{"formula": "BiCaO3", "sg": "R3, #146", "case": "hole carriers", "xc": "HSE06+SOC", "remark": "The holes are so heavy that they may hop rather than move in bands, which the calculation assumes", "Seebeck coefficient S at T = 600 K and doping concentration 1e+18 cm⁻³ [uV/K]": 831, "Seebeck coefficient S at T = 600 K and doping concentration 1e+19 cm⁻³ [uV/K]": 633, "Seebeck coefficient S at T = 600 K and doping concentration 1e+20 cm⁻³ [uV/K]": 434, "Seebeck coefficient S at T = 600 K and doping concentration 1e+21 cm⁻³ [uV/K]": 235}
{"formula": "CdHgS2", "sg": "P-4m2, #115", "case": "CB electrons", "xc": "r2SCAN+SOC", "remark": "The undoped crystal's own electrons and holes change the coefficient by 10 μV/K or more up to 10¹⁸ per cm³ at 900 K, and the second set's often at heavier doping and lower temperature too. Those values hang on the gap, and on giving electrons and holes the same relaxation time. r2SCAN usually makes a gap too narrow. HSE06 gives these bands a gap of 1.22 eV", "Seebeck coefficient S at T = 600 K and doping concentration 1e+18 cm⁻³ [uV/K]": -282, "Seebeck coefficient S at T = 600 K and doping concentration 1e+19 cm⁻³ [uV/K]": -120}
{"formula": "AsSeS", "sg": "C2/m", "case": "electrons", "xc": "HSE06+SOC", "Seebeck coefficient S at T = 600 K and doping concentration 1e+18 cm⁻³ [uV/K]": -504, "Seebeck coefficient S at T = 600 K and doping concentration 1e+19 cm⁻³ [uV/K]": -318, "Seebeck coefficient S at T = 600 K and doping concentration 1e+20 cm⁻³ [uV/K]": -145, "Seebeck coefficient S at T = 600 K and doping concentration 1e+21 cm⁻³ [uV/K]": -53}
{"formula": "YbGa5", "sg": "I4/mmm", "case": "electrons", "xc": "r2SCAN+SOC", "remark": "The undoped crystal's own electrons and holes change the coefficient by 10 μV/K or more up to 10²¹ per cm³ at 300 K, up to 10²¹ at 600 K and up to 10²¹ at 900 K, and the second set's often at heavier doping and lower temperature too. Those values hang on the overlap, and on giving electrons and holes the same relaxation time. r2SCAN can close a real gap", "Seebeck coefficient S at T = 600 K and doping concentration 1e+18 cm⁻³ [uV/K]": -32, "Seebeck coefficient S at T = 600 K and doping concentration 1e+19 cm⁻³ [uV/K]": -32, "Seebeck coefficient S at T = 600 K and doping concentration 1e+20 cm⁻³ [uV/K]": -31, "Seebeck coefficient S at T = 600 K and doping concentration 1e+21 cm⁻³ [uV/K]": -19}
{"formula": "zinc tin diarsenide", "sg": "P-4m2, #115", "case": "hole carriers", "xc": "HSE06+SOC", "Seebeck coefficient S at T = 600 K and doping concentration 1e+18 cm⁻³ [uV/K]": 473, "Seebeck coefficient S at T = 600 K and doping concentration 1e+19 cm⁻³ [uV/K]": 326, "Seebeck coefficient S at T = 600 K and doping concentration 1e+20 cm⁻³ [uV/K]": 171, "Seebeck coefficient S at T = 600 K and doping concentration 1e+21 cm⁻³ [uV/K]": 67}
{"formula": "CdAs2", "sg": "I4122", "case": "electrons", "xc": "HSE06+SOC", "Seebeck coefficient S at T = 600 K and doping concentration 1e+18 cm⁻³ [uV/K]": -456, "Seebeck coefficient S at T = 600 K and doping concentration 1e+19 cm⁻³ [uV/K]": -265, "Seebeck coefficient S at T = 600 K and doping concentration 1e+20 cm⁻³ [uV/K]": -109}
{"formula": "BeCd2O3", "sg": "Cmc21, #36", "case": "CB electrons", "xc": "r2SCAN+SOC", "Seebeck coefficient S at T = 600 K and doping concentration 1e+18 cm⁻³ [uV/K]": -413, "Seebeck coefficient S at T = 600 K and doping concentration 1e+19 cm⁻³ [uV/K]": -222, "Seebeck coefficient S at T = 600 K and doping concentration 1e+20 cm⁻³ [uV/K]": -77}
{"formula": "palladium(IV) fluoride", "sg": "Fdd2, #43", "case": "CB electrons", "xc": "HSE06+SOC", "remark": "The electrons are so heavy that they may hop rather than move in bands, which the calculation assumes", "Seebeck coefficient S at T = 600 K and doping concentration 1e+18 cm⁻³ [uV/K]": -843, "Seebeck coefficient S at T = 600 K and doping concentration 1e+19 cm⁻³ [uV/K]": -645, "Seebeck coefficient S at T = 600 K and doping concentration 1e+20 cm⁻³ [uV/K]": -446, "Seebeck coefficient S at T = 600 K and doping concentration 1e+21 cm⁻³ [uV/K]": -244}
{"formula": "O8Sr6Zr", "sg": "Fm-3m, #225", "case": "CB electrons", "xc": "r2SCAN+SOC", "Seebeck coefficient S at T = 600 K and doping concentration 1e+18 cm⁻³ [uV/K]": -642, "Seebeck coefficient S at T = 600 K and doping concentration 1e+19 cm⁻³ [uV/K]": -445, "Seebeck coefficient S at T = 600 K and doping concentration 1e+20 cm⁻³ [uV/K]": -259, "Seebeck coefficient S at T = 600 K and doping concentration 1e+21 cm⁻³ [uV/K]": -102}
{"formula": "sodalite-type Al6Cd4O12Te", "case": "CB electrons", "xc": "HSE06+SOC", "Seebeck coefficient S at T = 600 K and doping concentration 1e+18 cm⁻³ [uV/K]": -451, "Seebeck coefficient S at T = 600 K and doping concentration 1e+19 cm⁻³ [uV/K]": -257, "Seebeck coefficient S at T = 600 K and doping concentration 1e+20 cm⁻³ [uV/K]": -96}
{"formula": "BaCa2MgSi2O8", "sg": "P-3", "case": "holes", "xc": "HSE06+SOC", "remark": "The holes are so heavy that they may hop rather than move in bands, which the calculation assumes", "Seebeck coefficient S at T = 600 K and doping concentration 1e+18 cm⁻³ [uV/K]": 835, "Seebeck coefficient S at T = 600 K and doping concentration 1e+19 cm⁻³ [uV/K]": 637, "Seebeck coefficient S at T = 600 K and doping concentration 1e+20 cm⁻³ [uV/K]": 439, "Seebeck coefficient S at T = 600 K and doping concentration 1e+21 cm⁻³ [uV/K]": 241}
{"formula": "BiLuO2", "sg": "R-3m, #166", "case": "hole carriers", "xc": "r2SCAN+SOC", "remark": "The undoped crystal's own electrons and holes change the coefficient by 10 μV/K or more up to 10²¹ per cm³ at 300 K, up to 10²¹ at 600 K and up to 10²¹ at 900 K, and the second set's often at heavier doping and lower temperature too. Those values, of which some even have their sign reversed, hang on the overlap, and on giving electrons and holes the same relaxation time. r2SCAN can close a real gap. HSE06 gives these bands no gap", "Seebeck coefficient S at T = 600 K and doping concentration 1e+18 cm⁻³ [uV/K]": -2, "Seebeck coefficient S at T = 600 K and doping concentration 1e+19 cm⁻³ [uV/K]": -2, "Seebeck coefficient S at T = 600 K and doping concentration 1e+20 cm⁻³ [uV/K]": -2, "Seebeck coefficient S at T = 600 K and doping concentration 1e+21 cm⁻³ [uV/K]": -2}
{"formula": "beta-gallium monoselenide", "case": "CB electrons", "xc": "HSE06+SOC", "Seebeck coefficient S at T = 600 K and doping concentration 1e+18 cm⁻³ [uV/K]": -642, "Seebeck coefficient S at T = 600 K and doping concentration 1e+19 cm⁻³ [uV/K]": -444, "Seebeck coefficient S at T = 600 K and doping concentration 1e+20 cm⁻³ [uV/K]": -254, "Seebeck coefficient S at T = 600 K and doping concentration 1e+21 cm⁻³ [uV/K]": -88}
{"formula": "Cd2OSe", "sg": "I-42d, #122", "case": "CB electrons", "xc": "r2SCAN+SOC", "remark": "The undoped crystal's own electrons and holes change the coefficient by 10 μV/K or more up to 10¹⁸ per cm³ at 600 K and up to 10¹⁹ at 900 K, and the second set's often at heavier doping and lower temperature too. Those values hang on the gap, and on giving electrons and holes the same relaxation time. r2SCAN usually makes a gap too narrow. HSE06 gives these bands a gap of 0.81 eV", "Seebeck coefficient S at T = 600 K and doping concentration 1e+18 cm⁻³ [uV/K]": -191, "Seebeck coefficient S at T = 600 K and doping concentration 1e+19 cm⁻³ [uV/K]": -107}
{"formula": "B6O12TeZn4", "sg": "I-43m, #217", "case": "CB electrons", "xc": "r2SCAN+SOC", "Seebeck coefficient S at T = 600 K and doping concentration 1e+18 cm⁻³ [uV/K]": -478, "Seebeck coefficient S at T = 600 K and doping concentration 1e+19 cm⁻³ [uV/K]": -283, "Seebeck coefficient S at T = 600 K and doping concentration 1e+20 cm⁻³ [uV/K]": -114}
{"formula": "HfO6Sr4", "sg": "R-3c, #167", "case": "CB electrons", "xc": "r2SCAN+SOC", "Seebeck coefficient S at T = 600 K and doping concentration 1e+18 cm⁻³ [uV/K]": -752, "Seebeck coefficient S at T = 600 K and doping concentration 1e+19 cm⁻³ [uV/K]": -554, "Seebeck coefficient S at T = 600 K and doping concentration 1e+20 cm⁻³ [uV/K]": -355, "Seebeck coefficient S at T = 600 K and doping concentration 1e+21 cm⁻³ [uV/K]": -154}
{"formula": "B3Ba3InO9", "sg": "R-3, #148", "case": "CB electrons", "xc": "HSE06+SOC", "Seebeck coefficient S at T = 600 K and doping concentration 1e+18 cm⁻³ [uV/K]": -523, "Seebeck coefficient S at T = 600 K and doping concentration 1e+19 cm⁻³ [uV/K]": -327, "Seebeck coefficient S at T = 600 K and doping concentration 1e+20 cm⁻³ [uV/K]": -147, "Seebeck coefficient S at T = 600 K and doping concentration 1e+21 cm⁻³ [uV/K]": -23}
{"formula": "AlInN2", "sg": "I-42d, #122", "case": "hole carriers", "xc": "HSE06+SOC", "Seebeck coefficient S at T = 600 K and doping concentration 1e+18 cm⁻³ [uV/K]": 758, "Seebeck coefficient S at T = 600 K and doping concentration 1e+19 cm⁻³ [uV/K]": 561, "Seebeck coefficient S at T = 600 K and doping concentration 1e+20 cm⁻³ [uV/K]": 368, "Seebeck coefficient S at T = 600 K and doping concentration 1e+21 cm⁻³ [uV/K]": 197}
{"formula": "hexagonal digallium trisulfide", "sg": "P61, #169", "case": "hole carriers", "xc": "r2SCAN+SOC", "Seebeck coefficient S at T = 600 K and doping concentration 1e+18 cm⁻³ [uV/K]": 703, "Seebeck coefficient S at T = 600 K and doping concentration 1e+19 cm⁻³ [uV/K]": 505, "Seebeck coefficient S at T = 600 K and doping concentration 1e+20 cm⁻³ [uV/K]": 308, "Seebeck coefficient S at T = 600 K and doping concentration 1e+21 cm⁻³ [uV/K]": 118}
{"formula": "yttrium oxyorthosilicate", "sg": "Pnma, #62", "case": "CB electrons", "xc": "HSE06+SOC", "Seebeck coefficient S at T = 600 K and doping concentration 1e+18 cm⁻³ [uV/K]": -537, "Seebeck coefficient S at T = 600 K and doping concentration 1e+19 cm⁻³ [uV/K]": -343, "Seebeck coefficient S at T = 600 K and doping concentration 1e+20 cm⁻³ [uV/K]": -178, "Seebeck coefficient S at T = 600 K and doping concentration 1e+21 cm⁻³ [uV/K]": -101}
{"formula": "Bi2InO6Y", "sg": "P21/c, #14", "case": "CB electrons", "xc": "HSE06+SOC", "Seebeck coefficient S at T = 600 K and doping concentration 1e+18 cm⁻³ [uV/K]": -696, "Seebeck coefficient S at T = 600 K and doping concentration 1e+19 cm⁻³ [uV/K]": -498, "Seebeck coefficient S at T = 600 K and doping concentration 1e+20 cm⁻³ [uV/K]": -301, "Seebeck coefficient S at T = 600 K and doping concentration 1e+21 cm⁻³ [uV/K]": -119}
{"formula": "InCl3", "sg": "C2/m", "case": "holes", "xc": "r2SCAN+SOC", "Seebeck coefficient S at T = 600 K and doping concentration 1e+18 cm⁻³ [uV/K]": 820, "Seebeck coefficient S at T = 600 K and doping concentration 1e+19 cm⁻³ [uV/K]": 622, "Seebeck coefficient S at T = 600 K and doping concentration 1e+20 cm⁻³ [uV/K]": 424, "Seebeck coefficient S at T = 600 K and doping concentration 1e+21 cm⁻³ [uV/K]": 232}
{"formula": "Li5O5Sb", "sg": "C2/m, #12", "case": "hole carriers", "xc": "r2SCAN+SOC", "Seebeck coefficient S at T = 600 K and doping concentration 1e+18 cm⁻³ [uV/K]": 827, "Seebeck coefficient S at T = 600 K and doping concentration 1e+19 cm⁻³ [uV/K]": 629, "Seebeck coefficient S at T = 600 K and doping concentration 1e+20 cm⁻³ [uV/K]": 431, "Seebeck coefficient S at T = 600 K and doping concentration 1e+21 cm⁻³ [uV/K]": 240}
{"formula": "CaCu2O2", "sg": "I41/amd, #141", "case": "hole carriers", "xc": "r2SCAN+SOC", "Seebeck coefficient S at T = 600 K and doping concentration 1e+18 cm⁻³ [uV/K]": 738, "Seebeck coefficient S at T = 600 K and doping concentration 1e+19 cm⁻³ [uV/K]": 540, "Seebeck coefficient S at T = 600 K and doping concentration 1e+20 cm⁻³ [uV/K]": 343, "Seebeck coefficient S at T = 600 K and doping concentration 1e+21 cm⁻³ [uV/K]": 159}
{"formula": "Ag4SnP10", "sg": "R3m", "case": "electrons", "xc": "HSE06+SOC", "Seebeck coefficient S at T = 600 K and doping concentration 1e+18 cm⁻³ [uV/K]": -39, "Seebeck coefficient S at T = 600 K and doping concentration 1e+19 cm⁻³ [uV/K]": -94, "Seebeck coefficient S at T = 600 K and doping concentration 1e+20 cm⁻³ [uV/K]": -59}
{"formula": "Ca2O4Zr", "sg": "Pbam, #55", "case": "CB electrons", "xc": "r2SCAN+SOC", "Seebeck coefficient S at T = 600 K and doping concentration 1e+18 cm⁻³ [uV/K]": -620, "Seebeck coefficient S at T = 600 K and doping concentration 1e+19 cm⁻³ [uV/K]": -423, "Seebeck coefficient S at T = 600 K and doping concentration 1e+20 cm⁻³ [uV/K]": -234, "Seebeck coefficient S at T = 600 K and doping concentration 1e+21 cm⁻³ [uV/K]": -91}
{"formula": "BaBi2Nb2O9", "sg": "I4/mmm", "case": "electrons", "xc": "r2SCAN+SOC", "Seebeck coefficient S at T = 600 K and doping concentration 1e+18 cm⁻³ [uV/K]": -592, "Seebeck coefficient S at T = 600 K and doping concentration 1e+19 cm⁻³ [uV/K]": -395, "Seebeck coefficient S at T = 600 K and doping concentration 1e+20 cm⁻³ [uV/K]": -208, "Seebeck coefficient S at T = 600 K and doping concentration 1e+21 cm⁻³ [uV/K]": -80}
{"formula": "BeTe2Zn", "sg": "Pmn21, #31", "case": "CB electrons", "xc": "HSE06+SOC", "Seebeck coefficient S at T = 600 K and doping concentration 1e+18 cm⁻³ [uV/K]": -561, "Seebeck coefficient S at T = 600 K and doping concentration 1e+19 cm⁻³ [uV/K]": -367, "Seebeck coefficient S at T = 600 K and doping concentration 1e+20 cm⁻³ [uV/K]": -198, "Seebeck coefficient S at T = 600 K and doping concentration 1e+21 cm⁻³ [uV/K]": -91}
{"formula": "Ca3O7Sn2", "sg": "Cmcm, #63", "case": "CB electrons", "xc": "r2SCAN+SOC", "Seebeck coefficient S at T = 600 K and doping concentration 1e+18 cm⁻³ [uV/K]": -480, "Seebeck coefficient S at T = 600 K and doping concentration 1e+19 cm⁻³ [uV/K]": -285, "Seebeck coefficient S at T = 600 K and doping concentration 1e+20 cm⁻³ [uV/K]": -115}
{"formula": "Ba3OSb2", "sg": "Pbam, #55", "case": "CB electrons", "xc": "r2SCAN+SOC", "remark": "The undoped crystal's own electrons and holes change the coefficient by 10 μV/K or more up to 10¹⁸ per cm³ at 600 K and up to 10¹⁹ at 900 K, and the second set's often at heavier doping and lower temperature too. Those values hang on the gap, and on giving electrons and holes the same relaxation time. r2SCAN usually makes a gap too narrow. HSE06 gives these bands a gap of 0.90 eV", "Seebeck coefficient S at T = 600 K and doping concentration 1e+18 cm⁻³ [uV/K]": -533, "Seebeck coefficient S at T = 600 K and doping concentration 1e+19 cm⁻³ [uV/K]": -451, "Seebeck coefficient S at T = 600 K and doping concentration 1e+20 cm⁻³ [uV/K]": -258, "Seebeck coefficient S at T = 600 K and doping concentration 1e+21 cm⁻³ [uV/K]": -91}
{"formula": "Al4C2SSe", "sg": "I-4, #82", "case": "hole carriers", "xc": "r2SCAN+SOC", "Seebeck coefficient S at T = 600 K and doping concentration 1e+18 cm⁻³ [uV/K]": 723, "Seebeck coefficient S at T = 600 K and doping concentration 1e+19 cm⁻³ [uV/K]": 525, "Seebeck coefficient S at T = 600 K and doping concentration 1e+20 cm⁻³ [uV/K]": 331, "Seebeck coefficient S at T = 600 K and doping concentration 1e+21 cm⁻³ [uV/K]": 160}
{"formula": "CoP3Si3", "sg": "P21, #4", "case": "CB electrons", "xc": "r2SCAN+SOC", "Seebeck coefficient S at T = 600 K and doping concentration 1e+18 cm⁻³ [uV/K]": -728, "Seebeck coefficient S at T = 600 K and doping concentration 1e+19 cm⁻³ [uV/K]": -529, "Seebeck coefficient S at T = 600 K and doping concentration 1e+20 cm⁻³ [uV/K]": -332, "Seebeck coefficient S at T = 600 K and doping concentration 1e+21 cm⁻³ [uV/K]": -142}